[rVV10] Te2 V3 in I4/mmm, No. 139, neutral tellurium-site vacancy, in the tellurium-rich limit, using a cell of 25 atoms: defect formation enthalpy ΔHf = 1.0 eV
[PBEsol] Ag1 Cu3 in P4/mmm, No. 123: DOS near EF (about ±0.2 eV) = 0.290 states/eV per atom
[r²SCAN] Cu4 Pd1 Y5 in P4/mmm, No. 123: cell volume per atom = 21 Å^3/atom
[r²SCAN] C5 Ta4 Ti1 in R-3m, No. 166: lattice parameter a = 3.142 Å, c = 38.36 Å
[PET-MAD-S 1.6 (machine-learned potential)] Zr2Si in I4/mcm, W substituting for Zr, 1 in 16: substitutional energy = 1.3 eV
[HSE06] Hf2 N4 Ti1 V1 in R-3m, No. 166, (11-20)-oriented surface, 6.2 Å thin film: DOS near EF (about ±0.2 eV) = 0.377 states/eV per atom
[HSE06] Al7 Y3 Zn2 in R-3m, No. 166, neutral aluminum antisite on the zinc site, relative to the pure elements, supercell of 48 atoms (remark: doubtful: it includes the strain energy of another functional's geometry): defect formation enthalpy ΔHf = 0.4 eV
[PBEsol+DMFT] HfTi3VN5 in Cm: highest long-lived on-site d-electron moment in the paramagnetic (PM) phase = 0.816 μB, maximum instantaneous local moment of a d shell = 1.952 μB
[r²SCAN] Fe5Ga in C2/m: cell volume per atom = 12 Å^3/atom
[SevenNet-l3i5 (machine-learned potential)] Mo7 Ti1 in P4/mmm, No. 123, neutral molybdenum-site vacancy (site 3 of 4), in the molybdenum-rich limit, using a cell of 32 atoms: defect formation enthalpy ΔHf = 3.4 eV
[AM05] Fe5CoPd2Ni2 in P4/mmm, Mn substituting for Fe (next to 4 Co, 4 Fe and 4 Ni), 20% Mn: DOS near EF (about ±0.4 eV) = 0.966 states/eV per atom, spin polarisation near the Fermi level = -39.53 %, net μ_spin per cell = 18.07 μB, largest atomic spin magnetic moment = 3.093 μB
[HSE06+D3] Ge1 S4 Si3 in C2, No. 5: density ρ = 2.377 g/cm3, mean distance to the closest neighbouring atom = 2.151 Å, lattice parameter a = 5.189 Å, lattice constant b = 15.04 Å, c = 5.188 Å, β angle of the conventional unit cell = 100.2 deg
[HSE06] Co5 Ge3 in P6_3/mcm, No. 193, zinc on the germanium site, 1 of 12 replaced (remark: doubtful: it includes the strain energy of another functional's geometry): substitutional energy = -1.4 eV
[HSE06] Cd1 Ga2 O6 Sn1 in C2/c, No. 15, (001)-oriented surface, 11.1 Å thin film: ionization potential = 7.2 eV
[HSEsol] Al2 Cu1 Ir2 Ni1 Zr2 in P-4m2, No. 115, neutral nickel antisite on the aluminum site, supercell size: 32 atoms: DOS near EF (about ±0.4 eV) = 0.503 states/eV per atom
[optPBE-vdW] barium titanate in C222_1, No. 20, selenium on the oxygen site (site 3 of 5), 1 of 18 replaced: computed widest gap in the density of states around EF = 0.966 eV, computed E_LUMO − E_HOMO = 0.966 eV [experiment: undoped BaTiO3 (perovskite, P4mm): band gap 3.3 eV (approximate)]
[r²SCAN] Al2 Ba1 O8 Ti2 in P-3, No. 147, neutral titanium-site vacancy, supercell size: 26 atoms: average outward displacement of the defect's nearest neighbors = 0.202 Å, maximum host-atom displacement = 0.265 Å
[HSE06] Ge1 Pd1 S3 in C2/m, No. 12, silicon on the germanium site, 1 of 6 replaced: computed widest gap in the density of states around EF = 2.259 eV, computed E_LUMO − E_HOMO = 2.259 eV
[r²SCAN] Al2 Ga2 P1 Sb3 in Cm, No. 8, (010)-oriented surface, 10.5 Å thin film: computed bandgap energy = 0.8 eV
[PBEsol] Ag1 Pd1 Si2 Sr1 in I-4m2, No. 119, lanthanum on the strontium site, 1 of 5 replaced: substitutional energy = -0.9 eV
[r²SCAN+SOC] TiNb4TaC6 in P1, P substituting for C (next to 3 Nb, 1 Ta and 2 Ti), 1 in 18: DOS near EF (about ±0.4 eV) = 0.327 states/eV per atom
[HSE12s] Mg1 Ru5 Y6 in C2/m, No. 12, palladium on the ruthenium site (site 3 of 3), 1 of 10 replaced: DOS near EF (about ±0.4 eV) = 0.436 states/eV per atom
[r²SCAN+D3(BJ)] S2 Se2 Sn1 W1 in P-6m2, No. 187: lattice parameter a = 3.417 Å, c = 12.79 Å
[PET-MAD-S 1.6 (machine-learned potential)] Ba2MgAsSb in Cmc21: ΔHf = -1.2 eV atom⁻¹
[r²SCAN] Ru1 Si3 Sr1 in I4mm, No. 107, (100)-oriented surface, 4.2 Å thin film: workfunction = 3.7 eV
[r²SCAN+SOC] Ag5 Au1 in P4/mmm, No. 123, (110)-oriented surface, 6.1 Å thin film (remark: doubtful: it includes the strain energy of another functional's geometry): surface energy σ = 1.1 J/m²
[LDA] Mo1 Nb1 S4 in Pmmn, No. 59, atomically thin sheet, 2 monolayers: computed bandgap energy = 0.0 eV
[HSE06] In2 Ir2 Sr1 in P4/nmm, No. 129, neutral indium antisite on the iridium site (4-fold site), supercell size: 30 atoms: DOS near EF (about ±0.4 eV) = 0.368 states/eV per atom
[HSE06] Ga4 Ir1 La2 Pt3 in C222, No. 21, zinc on the gallium site (site 2 of 3), 1 of 12 replaced: DOS near EF (about ±0.4 eV) = 0.461 states/eV per atom
[HISS] Ga1 Mg1 Ru1 in Amm2, No. 38, (100)-oriented surface, 10.5 Å thin film: workfunction = 4.3 eV
[HSE06] silver bismuth telluride in R-3m, No. 166, antimony on the tellurium site, 1 of 14 replaced (remark: doubtful: it includes the strain energy of another functional's geometry): substitutional energy = 1.0 eV
[r²SCAN+SOC] NiAs-type scandium monotelluride, (11-20)-oriented surface, 6.1 Å thin film: computed bandgap energy = 0.0 eV